Task: estimate the r2SCAN+U result for KCoFe(PO4)2 (P21/c).
Answer: electron density of states mass 14 m_e, effective density of conduction states at 300 K 1.3e+21 per cm³, distance to the next conduction band of its spin 0.00 eV, distance to the conduction bottom of the other spin 1.38 eV, hole mass 18 m_e and hole density of states mass 8.7 m_e